Simulation summary

| formula | system | method | remark | result |
|---|---|---|---|---|
| aqueous-phase ligand exchange between [NbO(C2O4)(OH)(H2O)2] and C2H2O4 yielding [NbO(C2HO4)(C2O4)(H2O)2] + H2O | ligand, in any protonation state: oxalate | r2SCAN-D4/SMD//B3LYP-D4 with no outer waters | not checked against measurements, and ωB97M-V/SMD's mean absolute error on binding constants is 9.3 log units | common logarithm of the reaction equilibrium constant at 25 °C 0.5 |
| aqueous equilibrium [MoO(OH)3(H2O)] + HSO4⁻ + H⁺ ⇌ [MoO(SO4)(OH)(H2O)3] | ligand, in any protonation state: sulfate | ωB97M-V/SMD//B3LYP-D4 with 12 explicit outer waters | not checked against measurements, and ωB97M-V/SMD's mean absolute error on binding constants is 2.5 log units | common logarithm of the reaction equilibrium constant at 25 °C 5.5; standard Gibbs free energy change for the reaction at 25 °C -31.1 kJ mol⁻¹ |